Simulation summary

Formula; Space group; Method; Static powder d_eff [pm/V]; Largest static nonlinear optical coefficient d for parallel polarisations [pm/V]
tetragonal CdZnS2; I-42d, No. 122; r2SCAN, static, by perturbation theory; 10.22; 13.96
trigonal Rb2Mo3O9(TeO3); P31c, No. 159; r2SCAN, static, by perturbation theory; 8.44; 10.80
tetragonal CdZnTe2; I-42d, No. 122; r2SCAN, static, by perturbation theory; 51.96; 70.99
TlSbP2S6; P21; r2SCAN, static, by perturbation theory; 17.19; 33.12
Zn5As2S10; C222; r2SCAN, static, by perturbation theory; 14.50; 19.81
tetragonal Zn2SnS4; I-42m, No. 121; r2SCAN, static, by perturbation theory; 19.37; 26.46
rhombohedral GaAlTe2; R3m, No. 160; r2SCAN, static, by perturbation theory; 30.42; 44.21